{"formula": "Mg2SnSiAs4", "sg": "I-4", "xc": "LDA (VWN)", "remark": "doubtful: it includes the strain energy of another functional's geometry", "energy of mixing from MgSiAs2 and MgSnAs2 in the I-42d structure [meV/atom]": 2.190}